- (100)-oriented tetragonal Pd2Sn2Y surface (P4/nmm, #129), 4.4 Å thick: SG4 surface formation energy 1.02 J m⁻²
- tetragonal Au4CaPd2 (I4/mmm, #139): r2SCAN formation energy -0.46 eV atom⁻¹
- orthorhombic Cr2In3O12Sc (Amm2, #38): evGW0@PBEsol lowest photon energy hν with α ≥ 10 μm⁻¹ 4.758 eV, reflectance R at λ = 589 nm 13.52 %, index of refraction n for 589 nm light 2.163, extinction coefficient at 589 nm 0.000, index of refraction n for 193 nm light 2.391, extinction coefficient at 193 nm 0.900
- rhombohedral Al3Nb2Ni (R-3m, #166): SOGGA density of states N(E) averaged over approximately E_F ± 0.4 eV 0.637 states/eV per atom
- hexagonal InLa3Mg3Pd2 (P-62m, #189): HSE06 calculated band gap 0.00 eV
- (100)-oriented tetragonal Ag2CaS4Sn surface (I-42m, #121), 6.1 Å thick: HSE06 calculated minimum direct energy gap 2.609 eV
- CoRh3Te4Br4 (R3m): HLE17 calculated band gap 1.04 eV
- (10-10)-oriented hexagonal Ba3Bi2Na3P surface (P-62m, #189), 7.2 Å thick: HSE06 calculated minimum direct energy gap 0.464 eV
- FeZn2 (Cmcm): HSE06 calculated band gap 0.00 eV
- (110)-oriented tetragonal Ir5Nb4Zn surface (P4/mmm, #123), 8.1 Å thick: r2SCAN+SOC electron work function 4.57 eV
- WMoCr (P3m1), neutral Cr vacancy (next to 3 Cr, 5 Mo and 6 W), 36-atom cell, from the pure elements: HSE06 (remark: doubtful: it includes the strain energy of another functional's geometry) formation energy 2.55 eV
- hexagonal Mg3N2 (P6_3/mmc, #194), nitrogen-site oxygen (6-fold site), substituted fraction x = 1/28: PBEsol+D3(BJ) calculated largest energy gap near the Fermi level 1.055 eV, calculated HOMO-LUMO gap 0.000 eV [measured: undoped Mg3N2 (anti-bixbyite, Ia-3): band gap = 2.8 eV]
- (010)-oriented monoclinic GeLa6S2Te3 surface (C2/m, #12), 6.4 Å thick: PBEsol density of states N(E) averaged over approximately E_F ± 0.2 eV 0.493 states/eV per atom
- (110)-oriented orthorhombic AsIn2Sb surface (Pmc2_1, #26), 7.7 Å thick: TM conduction band minimum below the vacuum level 3.86 eV
- (10-10)-oriented hexagonal AlCCrTa surface (P6_3mc, #186), 10.3 Å thick: HSE06 electron work function 4.33 eV
- cubic BC4CuN4 (P-43m, #215), copper-site ruthenium, substituted fraction x = 1/4: BLYP total spin magnetic moment of the cell 3 μ_B, maximum spin magnetic moment on a single atom 2.274 μ_B